When a single Ag atom adsorbed at a close-packed step of V(110) is calculated with transition-state theory on RPBE with PBEsol's prefactor (remark: the same calculation in r2SCAN+rVV10 missed its lab check on barriers), the single-path hop rate of a step-attached adatom along the step foot at 25 °C is 3.5e+09 s⁻¹, the single-path hop rate of a step-attached adatom along the step foot at 100 °C is 1.2e+10 s⁻¹ and the single-path hop rate of a step-attached adatom along the step foot at 250 °C is 4.9e+10 s⁻¹.

When an O atom (bonded to 3 In; 3.37 Å from the defect) at an O vacancy (charge 0; the missing O was bonded to 3 In; nearest metals In at 1.7 Å, In at 2.3 Å, In at 2.5 Å, In at 3.0 Å and In at 3.2 Å) in a-In-Zn-O (cation ratio In:Zn = 2:1) is calculated with LAK on r²SCAN geometries (remark: such values missed their lab check; a learned potential made the glass; the structure isn't a minimum in HSE06), the ¹⁷O quadrupole coupling C_Q (eQV_zz/h) is 5.16 MHz.

When an O atom (neighbours Ga at 1.84 Å (which has 4 O), Ga at 1.93 Å (5 O), Zn at 1.97 Å (4 O)) in a-Ga-Zn-O (cation ratio Ga:Zn = 5:1) (defect-free, quenched sample 4, 1 eV broadening, energy scale calibrated to ZnO's measured peak) is calculated with r²SCAN with a full core hole (remark: such values missed their lab check; a learned potential made the glass), the photon energy at which the O K-edge absorption cross section first reaches 0.25 Mb is 532.56 eV, the centroid energy of the O K-edge absorption spectrum between 528 and 548 eV is 538.67 eV, the photon energy of the 1st of 5 absorption maxima at the oxygen K edge is 534.1 eV, the O K-edge absorption peak energy (2nd of 5 peaks) is 535.8 eV, the E_peak (O K-edge absorption, peak 3 of 5) is 538.4 eV and the oxygen K-edge absorption peak energy (4th of 5 peaks) is 541.4 eV.

When the band of the bend of GeH bonded to Ge and two Si (the higher in wavenumber of 2 such; one mode per cell) at the reacting site after the step O-H* + MoO2Cl2 → O-MoO2Cl* + HCl on Si0.5Ge0.5(100) decorated with OH on each dimer's Si atom and H on its Ge atom, zigzag along the row (1.2 nm² cell) is calculated with DFT-PBEsol (remark: not checked against measurements; one random arrangement of the alloy; the product may have lower forms; rough, from few k-points), the IR intensity per cell summed over both in-plane directions is 140 km/mol.

When the gas-phase silylation Hf(N(CH3)2)3Cp + SiH4 → Hf(N(CH3)2)3(SiH3) + CpH is calculated with transition-state theory with Eckart tunneling on ωB97M-V//ωB97X-D3(BJ) (remark: not checked against measurements), the common logarithm of the limiting high-pressure reaction probability per collision at 100 °C is -39.3, the common logarithm of the limiting high-pressure reaction probability per collision at 200 °C is -31.9, the common logarithm of the limiting high-pressure reaction probability per collision at 300 °C is -27.0 and the common logarithm of the limiting high-pressure reaction probability per collision at 400 °C is -23.6.

When a Co atom occupying a Zn lattice site in ordered Mg0.5Zn0.5O in Pmc2_1 (an ordered alloy) is calculated with r²SCAN with HSE06 band edges (remark: such peaks were too low in GaN; this method missed its lab check on levels), the luminescence band maximum for radiative capture of an electron by the defect with charge +1 is 1.12 eV.

When the reaction (Cp)* → cyclo[CCHCHCHCH]* + H* on Ni-terminated δ-Ni2Si(100) (axes b < a < c) precovered with 15.3 Si per nm² (1.05 nm² cell) is calculated with r²SCAN+rVV10//rev-vdW-DF2 (remark: not checked against measurements; the surface itself rearranges), the ΔEr (each adsorbed species calculated separately) is -0.11 eV.

When a Br atom occupying an O lattice site in bixbyite indium sesquioxide in Ia-3 (net spin 1 μB at charge +2 and 0 μB at charge +1) is calculated with HISS (remark: such values missed their lab check), the emission bandwidth at 0 K for electron capture by a center of charge +2 is 0.46 eV.